{"formula": "Si(111) slab with a single H atom adsorbed on every top-layer atom", "case": "band of the Si-H stretch of SiH bonded to three Si (the higher in wavenumber of 2 such; 2 modes per cell) at the reacting site after the step Si-H* + Hf(NEtMe)4 → Si-Hf(NEtMe)3* + HNEtMe, lateral cell size 1.2 nm²", "xc": "rev-vdW-DF2", "remark": "not checked against measurements; the product may have lower forms", "IR intensity per cell with the field normal to the surface [km/mol]": 18}